Calculated properties

We ran r2SCAN on Tl4PbBi3 (P3m1, No. 156) and found that its phonon-limited resistivity at 300 K along the best direction in r2SCAN is 139.16 μΩ cm, its ratio of the highest to the lowest resistivity by direction in r2SCAN is 1.83, its phonon-limited resistivity at 77 K by Ziman's formula in r2SCAN is 40.62 μΩ cm, its rise of the phonon-limited resistivity with temperature at 300 K in r2SCAN is 0.335 % per K, its Drude lifetime of the electrons at 300 K in r2SCAN is 3.3 fs and its plasma energy in r2SCAN is 3.00 eV.
We ran r2SCAN on Li2CaAg4 (I4/mmm, No. 139) and found that its phonon-limited resistivity at 300 K along the best direction in r2SCAN is 7.46 μΩ cm, its ratio of the highest to the lowest resistivity by direction in r2SCAN is 1.13, its phonon-limited resistivity at 77 K by Ziman's formula in r2SCAN is 1.40 μΩ cm, its rise of the phonon-limited resistivity with temperature at 300 K in r2SCAN is 0.362 % per K, its Drude lifetime of the electrons at 300 K in r2SCAN is 17.5 fs and its plasma energy in r2SCAN is 5.88 eV.